We ran PBEsol on monoclinic GeSSe (Cc) (uniaxial ε_[001] = -3%, ε⊥ = 0) and found that its computed smallest valence-to-conduction band gap at the same k-point is 1.924 eV.
When tetragonal GaBP2 (P-4m2) is calculated with HSE06, the computed smallest valence-to-conduction band gap at the same k-point is 1.421 eV.